First-principles data

We ran DFT-PBE on MoReS2Te2 (Imm2) (biaxially strained by +2% in the (010) plane, cell otherwise fixed) (remark: doubtful) and found that its electronic density of states near the Fermi level (within about 0.4 eV) is 0.419 states/eV per atom.